CsIBr (C2/m, monoclinic), C2/m order with 50% unlike pairs
functional: LDA
remark: doubtful: it includes the strain energy of another functional's geometry
energy relative to the Cm ordering with 100% unlike pairs: -65.95 meV/atom